2C_S (adjacent sites, opposite S planes) in freestanding 1L 2H-WS2 | HSE06 hybrid DFT (remark: not checked against measurements) | formation energy when neutral (from graphite and α-S) 7.39 eV
Mg on S's site in free-standing monolayer 2H-MoS2 | r2SCAN+rVV10 (remark: a lower bound, as the guest's own compounds aren't counted; not checked against measurements) | formation energy when neutral (Mo-rich, with Mg from hcp Mg) 1.41 eV | formation energy when neutral (S-rich, with Mg from hcp Mg) 2.80 eV
substitutional Sb on the Se site in freestanding 1T-ZrSe2 monolayer | HSE06 hybrid DFT (remark: not checked against measurements) | formation energy when neutral (from solid Sb and solid Se) 2.96 eV
F_Se in free-standing monolayer 2H-WSe2 under 2% biaxial tensile strain | HSE06 hybrid DFT (remark: a lower bound, as the guest's own compounds aren't counted; not checked against measurements) | formation energy when neutral (W-rich, with F from F2 gas) -1.00 eV | formation energy when neutral (Se-rich, with F from F2 gas) -0.04 eV
substitutional Cr on the Mo site with an adjacent H adatom in freestanding single-layer 2H-MoSe2 | HSE06 hybrid DFT (remark: the same atoms are lower as another defect; a hybrid suits the metal reservoir poorly; not checked against measurements) | formation energy when neutral (from bcc Cr, H2 gas and bcc Mo) 2.22 eV